{"formula": "ThSiO4", "sg": "I41/amd", "xc": "r²SCAN with the gap of HSE06, with independent particles", "max. principal optical refractive index extrapolated to zero photon energy": 1.84, "E0 (Wemple-DiDomenico model) [eV]": 12.0}